First-principles data

According to PBEsol, Ca2VO4 (I4/mmm) has a density of states within about 0.2 eV of the Fermi energy of 0.309 states/eV per atom, a spin polarisation of the electronic states near the Fermi level of 81.32 % and a maximum site-projected spin moment of 0.567 Bohr magnetons.
According to r2SCAN, Ni2P (dinickel phosphide) (P42/mnm) has a density of states within about 0.2 eV of the Fermi energy of 0.730 states/eV per atom.